Simulation summary

Calculations on MgMnRu2 (space group R-3m) (+1.5% biaxial strain in the (0001) plane) with PBEsol+DMFT yield a highest long-lived on-site d-electron moment in the paramagnetic (PM) phase of 2.789 μB and a largest instantaneous d-shell moment m_inst of 3.155 μB.
With PBEsol+DMFT, we obtain for WNi7 (space group P-6m2) a highest long-lived on-site d-electron moment in the paramagnetic (PM) phase of 0.286 μB, a largest instantaneous d-shell moment m_inst of 1.043 μB and a QP mass enhancement of 1.633.
Calculations on V2Hf2S5Se3 (space group Pm) with PBEsol+DMFT yield a highest long-lived on-site d-electron moment in the paramagnetic (PM) phase of 1.016 μB, a largest instantaneous d-shell moment m_inst of 1.970 μB and a QP mass enhancement of 1.790.
With PBEsol+DMFT, we obtain for Pt7Co (space group Fm-3m) a highest long-lived on-site d-electron moment in the paramagnetic (PM) phase of 1.880 μB and a largest instantaneous d-shell moment m_inst of 1.998 μB.
Calculations on Mn2B2Sn (space group Cmmm) with PBEsol+DMFT yield a highest long-lived on-site d-electron moment in the paramagnetic (PM) phase of 0.658 μB, a largest instantaneous d-shell moment m_inst of 1.996 μB and a QP mass enhancement of 1.793.
With PBEsol+DMFT, we obtain for IrCo6Ag5 (space group Cmmm) a highest long-lived on-site d-electron moment in the paramagnetic (PM) phase of 1.802 μB and a largest instantaneous d-shell moment m_inst of 1.938 μB.
With PBEsol+DMFT, we obtain for MnZn3S2Te2 (space group R-3m) a highest long-lived on-site d-electron moment in the paramagnetic (PM) phase of 4.804 μB and a largest instantaneous d-shell moment m_inst of 4.825 μB.
Calculations on full-Heusler MnCo2Ge (under biaxial strain of +1.6% in the (001) plane) with PBEsol+DMFT yield a highest long-lived on-site d-electron moment in the paramagnetic (PM) phase of 3.420 μB and a largest instantaneous d-shell moment m_inst of 3.597 μB.